compound, space group, functional, result
hexagonal W₂TeSe₃, #187, r²SCAN+rVV10 shifted to the HSE06 gap, refractive index at long wavelengths 3.59; electronic permittivity 12.9; refractive index at 589 nm 4.11; birefringence at long wavelengths 0.724; birefringence at 589 nm 0.962; onset of direct absorption at 1 per μm 1.58 eV
KNa2YBr6, R3, r²SCAN+rVV10 shifted to the HSE06 gap, refractive index at long wavelengths 1.72; electronic permittivity 2.94; refractive index at 589 nm 1.75; birefringence at long wavelengths 0.002; birefringence at 589 nm 0.002; Abbe number 33
Fr2TlFeF6, Fm-3m, r²SCAN+U shifted to the HSE06 gap, refractive index at long wavelengths 1.68; electronic permittivity 2.83; refractive index at 589 nm 1.71; Abbe number 37; onset of direct absorption at 1 per μm 4.98 eV; calculated onset above band gap 0.89 eV
triclinic Fe₂BaCsBr₈, #1, r²SCAN+U+rVV10 shifted to the HSE06 gap, refractive index at long wavelengths 1.85; electronic permittivity 3.42; refractive index at 589 nm 1.96; birefringence at long wavelengths 0.061; birefringence at 589 nm 0.096; onset of direct absorption at 1 per μm 1.49 eV
monoclinic ZrCu₂Sr₂Se₅, #12, r²SCAN shifted to the HSE06 gap, refractive index at long wavelengths 2.95; electronic permittivity 8.73; refractive index at 589 nm 3.76; birefringence at long wavelengths 0.379; birefringence at 589 nm 1.585; onset of direct absorption at 1 per μm 0.90 eV
rhombohedral K₄RbCs₃Cl₈, #166, r²SCAN+rVV10 shifted to the HSE06 gap, refractive index at long wavelengths 1.56; electronic permittivity 2.45; refractive index at 589 nm 1.58; birefringence at long wavelengths 0.002; birefringence at 589 nm 0.003; Abbe number 50
cubic GaKFr₂Cl₆, #225, r²SCAN+rVV10 shifted to the HSE06 gap, refractive index at long wavelengths 1.71; electronic permittivity 2.94; refractive index at 589 nm 1.74; Abbe number 46; onset of direct absorption at 1 per μm 5.23 eV; calculated onset above band gap 0.34 eV
monoclinic Tb₂PmNa₃Te₆, #12, r²SCAN+rVV10 shifted to the HSE06 gap, refractive index at long wavelengths 2.63; electronic permittivity 6.94; refractive index at 589 nm 2.99; birefringence at long wavelengths 0.177; birefringence at 589 nm 0.328; onset of direct absorption at 1 per μm 2.79 eV
tetragonal C₂₄H₂₀AsI, #82, r²SCAN+rVV10 shifted to the HSE06 gap, refractive index at long wavelengths 1.88; electronic permittivity 3.52; refractive index at 589 nm 1.95; birefringence at long wavelengths 0.080; birefringence at 589 nm 0.102; Abbe number 15
monoclinic VCeRbO₅, #15, r²SCAN shifted to the HSE06 gap, refractive index at long wavelengths 1.94; electronic permittivity 3.76; refractive index at 589 nm 2.00; birefringence at long wavelengths 0.157; birefringence at 589 nm 0.172; Abbe number 22
caesium silver bismuth chloride double perovskite, -, r²SCAN shifted to the HSE06 gap + SOC, refractive index at long wavelengths 2.04; electronic permittivity 4.15; refractive index at 589 nm 2.20; onset of direct absorption at 1 per μm 2.83 eV; calculated onset above band gap 0.51 eV; onset of direct absorption at 10 per μm 2.93 eV
hexagonal V₃Ba₅O₁₂F, #176, r²SCAN shifted to the HSE06 gap, refractive index at long wavelengths 1.85; electronic permittivity 3.42; refractive index at 589 nm 1.89; birefringence at long wavelengths 0.002; birefringence at 589 nm 0.003; Abbe number 35
Tl2AgPSe4, I-4, r²SCAN+rVV10 shifted to the HSE06 gap, refractive index at long wavelengths 2.86; electronic permittivity 8.18; refractive index at 589 nm 3.37; birefringence at long wavelengths 0.196; birefringence at 589 nm 0.200; onset of direct absorption at 1 per μm 1.79 eV
tetragonal Na₂HAt, #129, r²SCAN shifted to the HSE06 gap + SOC, refractive index at long wavelengths 1.93; electronic permittivity 3.73; refractive index at 589 nm 2.02; birefringence at long wavelengths 0.002; birefringence at 589 nm 0.008; Abbe number 14
triclinic KVC₂O₆, #2, r²SCAN+U shifted to the HSE06 gap, refractive index at long wavelengths 1.70; electronic permittivity 2.88; refractive index at 589 nm 1.72; birefringence at long wavelengths 0.248; birefringence at 589 nm 0.274; Abbe number 34
rhombohedral InNa₆F₁₂, #148, r²SCAN shifted to the HSE06 gap, refractive index at long wavelengths 1.44; electronic permittivity 2.07; refractive index at 589 nm 1.47; birefringence at long wavelengths 0.033; birefringence at 589 nm 0.035; Abbe number 16